Relaxed structures from a DFT study of interstitial Be at the Ga core of the 30° Shockley partial in GaAs (F-43m)

They can include metastable forms and reference structures, such as a clean host or a free molecule. Learned potentials proposed many of the starting structures, and made any amorphous part.

The defect in the perfect supercell (As288BeGa288, charge +1, net moment 1 μB), relaxed in r2SCAN:
577
Lattice="20.8284 -19.6372 0 20.8284 19.6372 0 0 0 16.0337" pbc="T T T"
As 20.831 -17.183 0.001
Ga 23.146 -16.365 0.001
As 16.201 -13.911 0.001
As 23.145 -13.91 0.001
Ga 18.515 -13.093 0.001
Ga 25.459 -13.093 0.001
As 11.572 -10.637 0.001
As 18.514 -10.639 0.001
As 25.46 -10.637 0
Ga 13.887 -9.819 0.001
Ga 20.827 -9.82 0.002
Ga 27.773 -9.821 0.004
As 13.886 -7.365 0.001
As 20.824 -7.365 0.003
Ga 9.258 -6.547 0.001
Ga 16.2 -6.547 0.001
Ga 23.134 -6.545 0.006
Ga 30.089 -6.519 0.021
As 9.258 -4.093 0
As 16.2 -4.093 0.001
As 23.138 -4.09 0.002
As 30.069 -4.077 0.008
As 37.032 -4.099 0.004
Ga 4.632 -3.273 0.001
Ga 11.572 -3.276 0.001
Ga 18.512 -3.274 0.001
Ga 25.447 -3.267 0.006
Ga 32.38 -3.282 0.02
As 4.631 -0.819 0.001
As 11.572 -0.821 0.001
As 18.513 -0.819 0.001
As 25.452 -0.814 0.002
As 32.405 -0.828 -0.001
As 39.345 -0.819 0.002
Ga 0.005 0.001 0.001
Ga 6.945 -0.002 0
Ga 13.886 -0.004 0.001
Ga 20.825 0.001 0.001
Ga 27.763 0.008 0.006
Ga 34.718 0 0.004
As 6.944 2.453 0.001
As 13.887 2.451 0.001
As 20.827 2.455 0.001
As 27.769 2.46 0.002
As 34.715 2.453 0.001
Ga 9.258 3.268 0
Ga 16.2 3.27 0.001
Ga 23.14 3.275 0.002
Ga 30.082 3.281 0.006
Ga 37.031 3.273 0.001
As 9.259 5.725 0.002
As 16.201 5.726 0.002
As 23.142 5.729 0.001
As 30.085 5.732 0.003
Ga 11.572 6.54 0.001
Ga 18.515 6.545 0.001
Ga 25.456 6.548 0.001
Ga 32.4 6.548 0.002
As 11.581 8.999 0.005
As 18.514 9.001 0.001
As 25.458 9.001 0.001
Ga 13.893 9.831 0.01
Ga 20.829 9.819 0.001
Ga 27.772 9.819 0.001
As 20.83 12.273 0.002
As 27.773 12.273 0.001
Ga 16.189 13.082 0.009
Ga 23.145 13.092 0.001
As 23.145 15.546 0.001
Ga 18.519 16.365 0.002
Ga 19.675 -16.363 2.005
As 19.673 -13.91 2.005
As 26.615 -13.912 2.005
Ga 15.044 -13.092 2.005
Ga 21.987 -13.092 2.005
As 15.043 -10.638 2.005
As 21.987 -10.637 2.004
As 28.928 -10.64 2.006
Ga 10.415 -9.818 2.005
Ga 17.357 -9.82 2.005
Ga 24.3 -9.819 2.005
As 10.415 -7.365 2.005
As 17.356 -7.365 2.005
As 24.303 -7.364 2.003
As 31.251 -7.365 2.008
Ga 33.572 -6.555 1.996
Ga 12.729 -6.547 2.005
Ga 19.668 -6.546 2.006
Ga 26.617 -6.544 2.004
As 5.788 -4.092 2.005
As 12.729 -4.093 2.005
As 19.669 -4.091 2.006
As 26.608 -4.09 2.006
As 33.561 -4.098 2.009
Ga 8.102 -3.275 2.005
Ga 15.043 -3.275 2.005
Ga 21.981 -3.271 2.006
Ga 28.914 -3.262 2.019
Ga 35.873 -3.268 2.002
As 1.159 -0.818 2.005
As 8.101 -0.82 2.004
As 15.043 -0.821 2.005
As 21.983 -0.817 2.006
As 28.925 -0.812 2.007
As 35.874 -0.817 2.006
Ga 3.474 -0.001 2.005
Ga 10.415 -0.003 2.004
Ga 17.356 -0.002 2.005
Ga 24.294 0.004 2.007
Ga 31.242 -0.002 2.006
Ga 38.19 0.003 2.005
As 3.473 2.454 2.005
As 10.415 2.452 2.005
As 17.357 2.453 2.005
As 24.297 2.457 2.006
As 31.244 2.452 2.003
As 38.188 2.455 2.005
Ga 5.787 3.27 2.005
Ga 12.729 3.268 2.005
Ga 19.67 3.273 2.005
Ga 26.61 3.277 2.007
Ga 33.558 3.274 2.005
As 12.73 5.725 2.005
As 19.671 5.728 2.005
As 26.613 5.73 2.006
As 33.558 5.727 2.005
Ga 8.1 6.541 2.005
Ga 15.044 6.542 2.006
Ga 21.985 6.546 2.005
Ga 28.927 6.549 2.007
As 15.046 8.997 2.007
As 21.986 9.001 2.005
As 28.928 9.002 2.006
Ga 10.41 9.816 2.002
Ga 17.359 9.818 2.007
Ga 24.301 9.819 2.005
As 17.36 12.272 2.006
As 24.302 12.273 2.005
Ga 19.674 13.091 2.006
Ga 26.616 13.091 2.005
As 19.674 15.545 2.005
Ga 21.989 16.365 2.004
As 20.831 -17.182 4.009
Ga 23.145 -16.365 4.009
As 16.202 -13.909 4.009
As 23.144 -13.911 4.009
Ga 18.516 -13.091 4.009
Ga 25.457 -13.094 4.009
As 11.572 -10.637 4.009
As 18.515 -10.637 4.009
As 25.456 -10.639 4.009
Ga 13.886 -9.819 4.009
Ga 20.829 -9.819 4.008
Ga 27.768 -9.821 4.008
As 13.886 -7.365 4.009
As 20.83 -7.365 4.008
As 27.771 -7.366 4.008
Ga 9.258 -6.547 4.009
Ga 16.199 -6.547 4.009
Ga 23.143 -6.545 4.007
Ga 30.081 -6.544 4.007
As 9.258 -4.093 4.009
As 16.2 -4.093 4.009
As 23.139 -4.091 4.009
As 30.085 -4.09 4.01
As 37.031 -4.091 4.004
Ga 4.632 -3.273 4.008
Ga 11.572 -3.276 4.009
Ga 18.512 -3.273 4.01
Ga 25.449 -3.269 4.01
Ga 32.397 -3.268 4.007
As 4.63 -0.819 4.008
As 11.572 -0.821 4.008
As 18.513 -0.818 4.01
As 25.454 -0.816 4.009
As 32.401 -0.817 4.009
As 39.346 -0.817 4.009
Ga 0.004 0.001 4.009
Ga 6.945 -0.003 4.008
Ga 13.886 -0.004 4.009
Ga 20.825 0.002 4.01
Ga 27.765 0.007 4.011
Ga 34.716 0.004 4.009
As 6.944 2.452 4.008
As 13.886 2.451 4.008
As 20.826 2.456 4.01
As 27.77 2.459 4.01
As 34.716 2.456 4.009
Ga 9.258 3.268 4.008
Ga 16.2 3.268 4.009
Ga 23.14 3.275 4.01
Ga 30.085 3.274 4.008
Ga 37.031 3.275 4.009
As 9.258 5.724 4.008
As 16.202 5.722 4.008
As 23.141 5.729 4.01
As 30.086 5.727 4.008
Ga 11.571 6.541 4.007
Ga 18.515 6.544 4.01
Ga 25.455 6.548 4.01
Ga 32.4 6.546 4.009
As 11.573 8.998 4.004
As 18.517 8.999 4.009
As 25.457 9.002 4.01
Ga 13.887 9.814 4.008
Ga 20.832 9.818 4.01
Ga 27.771 9.82 4.01
As 13.891 12.269 4.005
As 20.834 12.273 4.008
As 27.771 12.273 4.01
Ga 16.205 13.092 4.008
Ga 23.148 13.092 4.009
As 23.145 15.546 4.008
Ga 18.518 16.367 4.007
Ga 19.675 -16.363 6.013
As 19.673 -13.91 6.013
As 26.614 -13.912 6.013
Ga 15.044 -13.09 6.013
Ga 21.987 -13.092 6.013
As 15.044 -10.637 6.013
As 21.985 -10.638 6.013
As 28.927 -10.641 6.011
Ga 10.415 -9.819 6.013
Ga 17.358 -9.819 6.013
Ga 24.297 -9.82 6.011
As 10.415 -7.365 6.013
As 17.358 -7.365 6.013
As 24.298 -7.365 6.013
As 31.243 -7.369 6.009
Ga 12.729 -6.547 6.013
Ga 19.67 -6.546 6.012
Ga 26.608 -6.544 6.008
Ga 33.55 -6.541 5.993
As 5.787 -4.092 6.013
As 12.729 -4.093 6.013
As 19.67 -4.092 6.013
As 26.61 -4.09 6.013
As 33.562 -4.09 6.008
Ga 8.102 -3.275 6.013
Ga 15.043 -3.275 6.013
Ga 21.981 -3.271 6.013
Ga 28.919 -3.266 6.007
Ga 35.877 -3.267 6.005
As 1.16 -0.818 6.012
As 8.101 -0.821 6.013
As 15.043 -0.821 6.013
As 21.983 -0.817 6.013
As 28.926 -0.814 6.013
As 35.874 -0.816 6.011
Ga 3.475 -0.001 6.013
Ga 10.415 -0.005 6.013
Ga 17.356 -0.001 6.014
Ga 24.295 0.003 6.013
Ga 31.239 0.007 6.009
Ga 38.191 0.004 6.012
As 3.473 2.454 6.013
As 10.415 2.451 6.012
As 17.356 2.455 6.015
As 24.298 2.457 6.014
As 31.243 2.458 6.013
As 38.188 2.456 6.013
Ga 5.787 3.269 6.013
Ga 12.728 3.267 6.012
Ga 19.669 3.273 6.014
Ga 26.611 3.277 6.014
Ga 33.558 3.277 6.012
As 12.729 5.723 6.01
As 19.67 5.728 6.015
As 26.614 5.73 6.014
As 33.558 5.729 6.013
Ga 8.099 6.54 6.011
Ga 15.045 6.535 6.011
Ga 21.985 6.547 6.015
Ga 28.928 6.547 6.012
As 15.049 8.99 6.007
As 21.986 9.001 6.015
As 28.929 9 6.013
Ga 10.412 9.811 6.006
Ga 17.363 9.815 6.013
Ga 24.3 9.819 6.014
As 17.369 12.271 6.008
As 24.3 12.273 6.015
Ga 19.682 13.092 6.011
Ga 26.615 13.091 6.014
As 19.676 15.546 6.011
Ga 21.991 16.366 6.012
As 20.831 -17.182 8.017
Ga 23.146 -16.366 8.017
As 16.202 -13.908 8.017
As 23.143 -13.911 8.017
Ga 18.516 -13.091 8.017
Ga 25.457 -13.096 8.016
As 11.573 -10.637 8.018
As 18.515 -10.637 8.017
As 25.455 -10.64 8.016
Ga 13.887 -9.819 8.017
Ga 20.828 -9.82 8.017
Ga 27.766 -9.825 8.012
As 13.887 -7.365 8.017
As 20.826 -7.365 8.017
As 27.766 -7.368 8.014
Ga 9.258 -6.547 8.018
Ga 16.2 -6.547 8.017
Ga 23.136 -6.545 8.014
Ga 30.072 -6.538 7.996
As 9.258 -4.093 8.017
As 16.2 -4.093 8.017
As 23.139 -4.091 8.018
As 30.082 -4.087 8.011
As 37.037 -4.088 8.008
Ga 4.632 -3.274 8.017
Ga 11.572 -3.276 8.017
Ga 18.512 -3.274 8.017
Ga 25.45 -3.268 8.013
Ga 32.389 -3.26 7.995
As 4.63 -0.82 8.017
As 11.572 -0.821 8.017
As 18.513 -0.819 8.018
As 25.454 -0.816 8.018
As 32.402 -0.811 8.014
As 39.347 -0.816 8.015
Ga 0.007 0.002 8.017
Ga 6.945 -0.004 8.017
Ga 13.886 -0.004 8.017
Ga 20.826 0.001 8.018
Ga 27.765 0.006 8.014
Ga 34.719 0.008 8.012
As 6.943 2.451 8.017
As 13.886 2.451 8.016
As 20.827 2.455 8.018
As 27.77 2.458 8.018
As 34.716 2.459 8.016
Ga 9.258 3.265 8.017
Ga 16.199 3.272 8.02
Ga 23.14 3.274 8.018
Ga 30.083 3.279 8.015
Ga 37.032 3.276 8.016
As 9.257 5.722 8.015
As 16.199 5.729 8.021
As 23.142 5.728 8.018
As 30.086 5.731 8.017
Ga 11.571 6.533 8.014
Ga 18.514 6.545 8.02
Ga 25.456 6.548 8.018
Ga 32.401 6.547 8.017
As 11.571 8.992 8.009
As 18.514 9.001 8.02
As 25.458 9.001 8.018
Ga 13.891 9.785 8.012
Ga 20.83 9.819 8.02
Ga 27.772 9.818 8.017
As 13.927 12.243 7.964
As 20.826 12.274 8.022
As 27.772 12.273 8.018
Ga 16.233 13.097 8.013
Ga 23.143 13.091 8.02
As 23.146 15.546 8.016
Ga 18.526 16.369 8.014
Ga 33.612 -6.583 9.943
Ga 19.676 -16.363 10.021
As 19.673 -13.909 10.022
As 26.613 -13.914 10.021
Ga 15.045 -13.09 10.022
Ga 21.987 -13.093 10.021
As 15.044 -10.637 10.022
As 21.985 -10.638 10.022
As 28.922 -10.645 10.017
Ga 10.415 -9.819 10.022
Ga 17.358 -9.819 10.022
Ga 24.298 -9.822 10.02
As 10.415 -7.365 10.022
As 17.357 -7.365 10.022
As 24.29 -7.367 10.02
As 31.234 -7.379 10.008
Ga 12.729 -6.547 10.021
Ga 19.67 -6.546 10.022
Ga 26.595 -6.54 10.003
As 5.787 -4.092 10.021
As 12.729 -4.093 10.021
As 19.67 -4.092 10.022
As 26.607 -4.089 10.022
As 33.569 -4.078 10.005
Ga 8.102 -3.275 10.021
Ga 15.043 -3.275 10.021
Ga 21.981 -3.271 10.021
Ga 28.913 -3.261 10.002
Ga 35.895 -3.257 10.01
As 1.16 -0.818 10.021
As 8.101 -0.821 10.021
As 15.043 -0.821 10.021
As 21.983 -0.817 10.022
As 28.924 -0.811 10.023
As 35.877 -0.809 10.018
Ga 3.475 -0.001 10.021
Ga 10.415 -0.005 10.021
Ga 17.356 -0.002 10.022
Ga 24.295 0.004 10.021
Ga 31.232 0.014 10.005
Ga 38.197 0.006 10.02
As 3.472 2.453 10.021
As 10.415 2.451 10.021
As 17.357 2.453 10.022
As 24.298 2.457 10.022
As 31.243 2.464 10.021
As 38.189 2.458 10.021
Ga 5.787 3.268 10.021
Ga 12.73 3.264 10.02
Ga 19.67 3.272 10.022
Ga 26.611 3.277 10.021
Ga 33.56 3.277 10.02
As 12.73 5.72 10.019
As 19.672 5.727 10.023
As 26.614 5.73 10.022
As 33.558 5.729 10.022
Ga 8.099 6.534 10.019
Ga 15.041 6.543 10.028
Ga 21.986 6.546 10.022
Ga 28.928 6.548 10.022
As 15.042 9.006 10.032
As 21.987 9 10.023
As 28.929 9.001 10.022
Ga 10.409 9.791 10.011
Ga 17.361 9.816 10.027
Ga 24.302 9.819 10.022
As 17.35 12.272 10.032
As 24.301 12.273 10.023
Ga 19.673 13.093 10.028
Ga 26.616 13.091 10.022
As 19.677 15.546 10.019
Ga 21.994 16.365 10.021
As 20.83 -17.182 12.026
Ga 23.145 -16.367 12.026
As 16.203 -13.907 12.026
As 23.141 -13.913 12.026
Ga 18.517 -13.09 12.026
Ga 25.455 -13.101 12.026
As 11.572 -10.637 12.026
As 18.515 -10.637 12.026
As 25.448 -10.646 12.027
Ga 27.763 -9.85 12.027
Ga 13.887 -9.819 12.026
Ga 20.829 -9.819 12.026
As 13.886 -7.365 12.026
As 20.827 -7.365 12.027
As 27.7 -7.393 12.032
Ga 29.985 -6.585 12.035
Ga 9.259 -6.547 12.026
Ga 16.2 -6.547 12.026
Ga 23.137 -6.544 12.027
As 9.258 -4.093 12.026
As 16.2 -4.093 12.026
As 23.138 -4.09 12.026
As 30.066 -4.079 12.029
As 37.044 -4.078 12.015
Ga 4.632 -3.274 12.026
Ga 11.572 -3.276 12.026
Ga 18.512 -3.273 12.026
Ga 25.447 -3.267 12.026
Ga 32.405 -3.174 12.034
As 4.63 -0.82 12.026
As 11.572 -0.821 12.026
As 18.513 -0.819 12.026
As 25.453 -0.815 12.027
As 39.347 -0.814 12.026
As 32.404 -0.747 12.034
Ga 0.007 0.003 12.026
Ga 6.944 -0.004 12.026
Ga 13.886 -0.004 12.026
Ga 20.826 0.001 12.026
Ga 27.763 0.009 12.027
Ga 34.741 0.017 12.028
As 6.943 2.451 12.026
As 13.886 2.451 12.026
As 20.827 2.455 12.027
As 27.769 2.46 12.026
As 34.72 2.465 12.027
Ga 9.257 3.264 12.026
Ga 16.2 3.269 12.026
Ga 23.14 3.275 12.026
Ga 30.082 3.278 12.027
Ga 37.036 3.279 12.027
As 9.255 5.721 12.025
As 16.201 5.725 12.028
As 23.142 5.728 12.027
As 30.086 5.73 12.027
Ga 11.571 6.52 12.024
Ga 18.516 6.543 12.027
Ga 25.456 6.548 12.026
Ga 32.401 6.547 12.026
As 11.566 8.979 12.014
As 18.517 8.998 12.028
As 25.458 9.001 12.027
Ga 13.87 9.793 12.04
Ga 20.832 9.818 12.027
Ga 27.772 9.819 12.026
As 20.831 12.273 12.028
As 27.772 12.273 12.026
Ga 16.218 13.117 12.041
Ga 23.146 13.092 12.027
As 23.145 15.546 12.026
Ga 18.537 16.373 12.024
As 13.878 12.277 12.14
Ga 32.576 -5.857 12.329
Ga 19.673 -16.367 14.031
As 19.671 -13.912 14.031
As 26.618 -13.908 14.03
Ga 15.045 -13.09 14.031
Ga 21.986 -13.094 14.031
As 15.044 -10.637 14.031
As 21.984 -10.639 14.031
As 28.938 -10.63 14.033
Ga 10.415 -9.819 14.03
Ga 17.358 -9.819 14.031
Ga 24.296 -9.822 14.033
As 10.415 -7.365 14.03
As 17.357 -7.365 14.03
As 24.288 -7.367 14.035
Ga 12.729 -6.547 14.03
Ga 19.669 -6.546 14.031
As 5.787 -4.092 14.03
As 12.729 -4.093 14.03
As 19.669 -4.092 14.03
As 26.603 -4.088 14.032
Ga 8.102 -3.275 14.03
Ga 15.043 -3.275 14.03
Ga 21.981 -3.271 14.031
Ga 28.907 -3.257 14.045
Ga 35.901 -3.284 14.022
As 1.161 -0.818 14.03
As 8.101 -0.82 14.03
As 15.043 -0.821 14.03
As 21.983 -0.817 14.031
As 28.922 -0.808 14.032
As 35.868 -0.829 14.033
Ga 3.476 0 14.03
Ga 10.415 -0.004 14.03
Ga 17.356 -0.002 14.03
Ga 24.294 0.004 14.031
Ga 38.19 -0.005 14.032
As 3.475 2.455 14.03
As 10.415 2.451 14.03
As 17.357 2.453 14.031
As 24.298 2.457 14.031
As 31.241 2.467 14.035
As 38.185 2.45 14.031
Ga 5.79 3.272 14.031
Ga 12.73 3.266 14.031
Ga 19.67 3.272 14.031
Ga 26.61 3.277 14.032
Ga 33.559 3.277 14.033
As 12.73 5.722 14.032
As 19.672 5.727 14.031
As 26.613 5.73 14.031
As 33.558 5.73 14.031
Ga 8.106 6.544 14.031
Ga 15.044 6.539 14.031
Ga 21.986 6.546 14.031
Ga 28.928 6.548 14.031
As 15.044 8.998 14.04
As 21.987 9 14.031
As 28.929 9.001 14.031
Ga 10.436 9.791 14.021
Ga 17.36 9.817 14.028
Ga 24.301 9.819 14.031
As 17.358 12.273 14.04
As 24.301 12.273 14.031
Ga 19.676 13.092 14.032
Ga 26.616 13.091 14.03
As 19.676 15.546 14.032
Ga 21.992 16.366 14.031
As 31.337 -7.361 14.079
Ga 26.592 -6.54 14.053
As 33.586 -4.19 14.082
Ga 31.23 0.019 14.054
Be 33.665 -6.63 14.236
As 27.784 -7.365 16.031
As 13.875 12.279 16.016
